DFT results

formula, symmetry, functional, volume [Å³/atom]
Ta2Cu3Ga, P2/m, r²SCAN, 14.4
ZrTi2Ir, Ama2, r²SCAN, 17.0
Pd5Zn2Al, I4/mmm, PBEsol, 14.0
Ag3Cu, P4/nmm, EAM (force field), 15.7